KZr₆AlSi₉Te₂ (#115) by r²SCAN+rVV10 → density ρ 5.09 g/cm3, decomposition energy ΔE_d (compound minus competing phases) 49 meV per atom, cohesive energy E_c 5.47 eV/atom, density of states at the Fermi level 0.21 per eV per atom
Mg₄In₃₄CrSnN₄₀ (#6) by r2SCAN → density ρ 6.40 g/cm3, cohesive energy E_c 3.75 eV/atom
Ni3Ga2Sb (P6/mmm) by LDA → density ρ 8.53 g/cm3, decomposition energy ΔE_d (compound minus competing phases) 72 meV per atom, density of states at the Fermi level 0.57 per eV per atom
zinc silicate (Zn₂SiO₄) (#122) by r2SCAN → density ρ 4.67 g/cm3, decomposition energy ΔE_d (compound minus competing phases) 16 meV per atom, cohesive energy E_c 4.96 eV/atom; vs measured: Zn2SiO4 (willemite, R-3): density = 4.04 g/cm³ (specific gravity of natural mineral)
La₃ZnGaSeS₆ (#173) by r²SCAN+rVV10 → density ρ 4.84 g/cm3, decomposition energy ΔE_d (compound minus competing phases) 10 meV per atom, cohesive energy E_c 5.12 eV/atom
TiWFe₄Al₂ (#123) by r2SCAN → density ρ 8.76 g/cm3, decomposition energy ΔE_d (compound minus competing phases) 0 meV per atom, cohesive energy E_c 5.05 eV/atom
Fe₃Co₄Ni₁₆B₆ (#216) by r2SCAN → density ρ 8.37 g/cm3, decomposition energy ΔE_d (compound minus competing phases) 34 meV per atom, cohesive energy E_c 5.19 eV/atom, density of states at the Fermi level 0.53 per eV per atom
NaLi₂Ti₈Ga₇Al₂ (#129) by r²SCAN+rVV10 → density ρ 4.71 g/cm3, decomposition energy ΔE_d (compound minus competing phases) 24 meV per atom, cohesive energy E_c 4.06 eV/atom, density of states at the Fermi level 0.54 per eV per atom
Ba₂Sr₂Bi₂I (#166) by r²SCAN+rVV10 → density ρ 5.41 g/cm3, cohesive energy E_c 3.39 eV/atom, density of states at the Fermi level 0.406 per eV per atom
KGeNbO₅ (#2) by r2SCAN → density ρ 4.36 g/cm3, decomposition energy ΔE_d (compound minus competing phases) 17 meV per atom, cohesive energy E_c 5.57 eV/atom
filled skutterudite YFe₄P₁₂ by r2SCAN → density ρ 4.87 g/cm3, decomposition energy ΔE_d (compound minus competing phases) 31 meV per atom, cohesive energy E_c 4.27 eV/atom, density of states at the Fermi level 0.37 per eV per atom
La₂Pd₆B (#166) by r2SCAN → density ρ 9.79 g/cm3, decomposition energy ΔE_d (compound minus competing phases) 10 meV per atom, cohesive energy E_c 5.06 eV/atom, density of states at the Fermi level 0.24 per eV per atom
KSe₄S₅ (#2) by r²SCAN+rVV10 → density ρ 3.20 g/cm3, cohesive energy E_c 2.90 eV/atom
gold (Au) (#167) by r²SCAN+rVV10 → density ρ 18.33 g/cm3, decomposition energy ΔE_d (compound minus competing phases) 54 meV per atom, cohesive energy E_c 3.76 eV/atom, density of states at the Fermi level 0.26 per eV per atom; vs measured: Au (Fm-3m): cohesive energy = 368.2 kJ/mol; Au (native gold, Fm-3m): density = 19.3 g/cm³
β-ferric molybdate by r²SCAN+U → density ρ 3.49 g/cm3, decomposition energy ΔE_d (compound minus competing phases) -12 meV per atom
CsPt₄SiTe₂ (#123) by r2SCAN → density ρ 10.56 g/cm3, decomposition energy ΔE_d (compound minus competing phases) 170 meV per atom, cohesive energy E_c 4.63 eV/atom, density of states at the Fermi level 0.48 per eV per atom